hydroxylated monoclinic HfO2(001), with 7.6 bridging OH per nm², surface Hf atom (bonded to 5 O, and to F of the adsorbate; 1.2 Å below the adsorbate-free surface's top heavy atom) beside reacted MoF6 (split into F5MoO (with O from the slab, on Hf) and F (on Hf)), coverage 0.95 per nm² / HSE06 ΔSCF on r2SCAN+rVV10 geometries (remark: its lab check passed, but had no case like this; its calibration, in a metal, may not carry over; other products may be lower; less sure for a transition metal in a compound) / core-level Hf 4f7/2 binding energy (from the vacuum level of the adsorbate-free surface, calibrated to one measured line): 22.07 eV